crystal  space group  case  functional  remark  result
triclinic Ba₃Al₄O₉  P-1  excess electron self-trapped as a small polaron  r²SCAN  -  stabilisation energy of the self-trapped state 0.26 eV; energy level below the conduction band minimum 1.14 eV; distortion energy E_dist 0.88 eV
orthorhombic Be₂Te₇Cl₆  Pnnm  excess electron self-trapped as a small polaron  r2SCAN+rVV10  -  stabilisation energy of the self-trapped state 0.17 eV; energy level below the conduction band minimum 0.75 eV; distortion energy E_dist 0.58 eV; hopping activation energy Ea 0.16 eV
thortveitite-type dizinc pyrophosphate  -  self-trapped hole polaron  r²SCAN  -  stabilisation energy of the self-trapped state 0.65 eV; trap level above the valence band edge 2.44 eV; distortion energy E_dist 1.79 eV
tetragonal aluminum orthotantalate  I4₁md  excess electron self-trapped as a small polaron  r²SCAN  -  stabilisation energy of the self-trapped state 0.26 eV; energy level below the conduction band minimum 1.22 eV; distortion energy E_dist 0.96 eV; hopping activation energy Ea 0.17 eV
monoclinic SbSe₂  C2/m  self-trapped hole polaron  r2SCAN+rVV10  no self-trapped carrier was found  stabilisation energy of the self-trapped state 0.00 eV
monoclinic SrCa₄P₈  C2/m  self-trapped hole polaron  r²SCAN  no self-trapped carrier was found  stabilisation energy of the self-trapped state 0.00 eV
triclinic ordered GeSe₀.₇₅S₀.₂₅  P-1  excess electron self-trapped as a small polaron  r2SCAN+rVV10  no self-trapped carrier was found  stabilisation energy of the self-trapped state 0.00 eV
SnGe3O8  Immm  self-trapped hole  r²SCAN  -  stabilisation energy of the self-trapped state 0.21 eV; trap level above the valence band edge 1.23 eV; distortion energy E_dist 1.02 eV
Ba5Se4S  Immm  self-trapped hole  r2SCAN+rVV10  no self-trapped carrier was found  stabilisation energy of the self-trapped state 0.00 eV
monoclinic Zn₃SeS₂  Cc  excess electron self-trapped as a small polaron  r²SCAN  no self-trapped carrier was found  stabilisation energy of the self-trapped state 0.00 eV
triclinic Sc₁₁Nb₃O₂₄  P1  self-trapped hole polaron  r²SCAN  -  stabilisation energy of the self-trapped state 0.62 eV; trap level above the valence band edge 1.82 eV; distortion energy E_dist 1.20 eV
orthorhombic NH₄CsF₂  Pnma  self-trapped hole polaron  r²SCAN  -  stabilisation energy of the self-trapped state 2.64 eV; trap level above the valence band edge 5.67 eV; distortion energy E_dist 3.03 eV
orthorhombic strontium dioxide  Pnma  self-trapped hole polaron  r²SCAN  -  stabilisation energy of the self-trapped state 0.99 eV; trap level above the valence band edge 2.30 eV; distortion energy E_dist 1.31 eV; hopping activation energy Ea 0.43 eV
monoclinic Sr₂P₂S₆  P2₁/c  excess electron self-trapped as a small polaron  r²SCAN  -  stabilisation energy of the self-trapped state 0.61 eV; energy level below the conduction band minimum 1.91 eV; distortion energy E_dist 1.30 eV
triclinic ordered Ga₀.₅Al₁.₅O₃  P-1  self-trapped hole polaron  r²SCAN  -  stabilisation energy of the self-trapped state 0.67 eV; trap level above the valence band edge 2.00 eV; distortion energy E_dist 1.33 eV
calcio-olivine (calcium orthosilicate)  -  self-trapped hole polaron  r²SCAN  -  stabilisation energy of the self-trapped state 0.75 eV; trap level above the valence band edge 2.14 eV; distortion energy E_dist 1.39 eV; hopping activation energy Ea 0.38 eV
tetragonal LiGeBO₄  I-4  excess electron self-trapped as a small polaron  r²SCAN  -  stabilisation energy of the self-trapped state 0.52 eV; energy level below the conduction band minimum 2.40 eV; distortion energy E_dist 1.88 eV; hopping activation energy Ea 0.52 eV
CuIn2PS2  I-4m2  self-trapped electron  r²SCAN  no self-trapped carrier was found  stabilisation energy of the self-trapped state 0.00 eV
monoclinic C₁₄H₈Cu₂N₆O  C2/c  excess electron self-trapped as a small polaron  r2SCAN+rVV10  no self-trapped carrier was found  stabilisation energy of the self-trapped state 0.00 eV
trigonal ScTiSbO₆  P-31c  excess electron self-trapped as a small polaron  r²SCAN  -  stabilisation energy of the self-trapped state 0.42 eV; energy level below the conduction band minimum 1.23 eV; distortion energy E_dist 0.81 eV; hopping activation energy Ea 0.12 eV
monoclinic CaZn₃O₄  Cm  excess electron self-trapped as a small polaron  r²SCAN  no self-trapped carrier was found  stabilisation energy of the self-trapped state 0.00 eV
orthorhombic Ti₃Sn₇O₂₀  Cmmm  excess electron self-trapped as a small polaron  r²SCAN  -  stabilisation energy of the self-trapped state 0.29 eV; energy level below the conduction band minimum 0.94 eV; distortion energy E_dist 0.65 eV; hopping activation energy Ea 0.14 eV
O1-nickel(IV) oxide  -  self-trapped hole polaron  r2SCAN+rVV10  no self-trapped carrier was found  stabilisation energy of the self-trapped state 0.00 eV
alpha-Hf(HPO₄)₂·H₂O  -  self-trapped hole polaron  r2SCAN+rVV10  -  stabilisation energy of the self-trapped state 1.36 eV; trap level above the valence band edge 3.42 eV; distortion energy E_dist 2.06 eV; hopping activation energy Ea 0.57 eV